Computed values

## BaSrTl2I6 [#146], neutral I vacancy (V_I) (site 1 of 2), supercell size: 30 atoms
r2SCAN+D3(BJ)-ATM results
net magnetic moment of the simulation cell (spin only): 1 Bohr magnetons
largest local magnetic moment (spin contribution): 0.180 Bohr magnetons

## In6Ga2PtO8 [Fm-3m], Hg substituting for In, 1 in 12
r2SCAN+rVV10 results
net magnetic moment of the simulation cell (spin only): 1 Bohr magnetons
largest local magnetic moment (spin contribution): 0.048 Bohr magnetons

## CdIn2O4 [I41/amd], Cr substituting for In, 1 in 8
r2SCAN results
net magnetic moment of the simulation cell (spin only): 3 Bohr magnetons
largest local magnetic moment (spin contribution): 2.622 Bohr magnetons

## InGaSe2 [#187], neutral In on the Se site (In_Se) (site 1 of 4), supercell size: 48 atoms
LDA results
remark: doubtful
net magnetic moment of the simulation cell (spin only): 0.364 Bohr magnetons
largest local magnetic moment (spin contribution): 0.067 Bohr magnetons

## RbLiSiF6 [#149], neutral native F interstitial (F_i), supercell size: 27 atoms
v2-sregTM results
net magnetic moment of the simulation cell (spin only): 1 Bohr magnetons
largest local magnetic moment (spin contribution): 0.698 Bohr magnetons

## NaSr4B3N6 [Im-3m], neutral B-on-N antisite, 28-atom cell
optB88-vdW results
net magnetic moment of the simulation cell (spin only): 2 Bohr magnetons
largest local magnetic moment (spin contribution): 0.474 Bohr magnetons

## cation-ordered rocksalt Li3NbO4, substitutional Al impurity at the Nb site (Al_Nb), substituted fraction x = 1/4
TASK results
net magnetic moment of the simulation cell (spin only): 2.001 Bohr magnetons
largest local magnetic moment (spin contribution): 0.549 Bohr magnetons

## wolframite InNbO4, substitutional Lu impurity at the Nb site (Lu_Nb), Lu doping level: 12.5%
r2SCAN results
net magnetic moment of the simulation cell (spin only): 2 Bohr magnetons
largest local magnetic moment (spin contribution): 0.672 Bohr magnetons

## Sc11Ti2Cu13O26 [#1], pair in the far arrangement
r2SCAN results
net magnetic moment of the simulation cell (spin only): 2 Bohr magnetons
largest local magnetic moment (spin contribution): 0.731 Bohr magnetons

## LaLuTa2O8 [#3], substitutional Sn impurity at the Ta site (Sn_Ta) (site 2 of 2), substituted fraction x = 1/4
MS0 results
net magnetic moment of the simulation cell (spin only): 1 Bohr magnetons
largest local magnetic moment (spin contribution): 0.336 Bohr magnetons

## Cs4SrSn3Se9 [#146], neutral Cs vacancy (V_Cs) (8-fold site), supercell size: 34 atoms
PBEsol results
net magnetic moment of the simulation cell (spin only): 1 Bohr magnetons
largest local magnetic moment (spin contribution): 0.139 Bohr magnetons

## SrTa4O11 [#182], substitutional Fe impurity at the Ta site (Fe_Ta) (site 2 of 2), substituted fraction x = 1/8
PBEsol results
net magnetic moment of the simulation cell (spin only): 3 Bohr magnetons
largest local magnetic moment (spin contribution): 2.132 Bohr magnetons

## baddeleyite (ZrO2), substitutional Ga impurity at the Zr site (Ga_Zr), substituted fraction x = 1/8
HSE06 results
remark: doubtful
net magnetic moment of the simulation cell (spin only): 1 Bohr magnetons

## VH4O2Cl2 [#12], substitutional Br impurity at the Cl site (Br_Cl), substituted fraction x = 1/10
r2SCAN results
remark: not the ground state
net magnetic moment of the simulation cell (spin only): 15 Bohr magnetons
largest local magnetic moment (spin contribution): 2.412 Bohr magnetons

## RuPd7 [Fm-3m], Mo substituting for Ru, 1 in 4
HISS results
remark: doubtful
net magnetic moment of the simulation cell (spin only): 16.38 Bohr magnetons
largest local magnetic moment (spin contribution): 3.115 Bohr magnetons

## K2SiAs2 [Ibam], Se substituting for As, 1 in 12
optB86b-vdW results
net magnetic moment of the simulation cell (spin only): 1.001 Bohr magnetons
largest local magnetic moment (spin contribution): 0.162 Bohr magnetons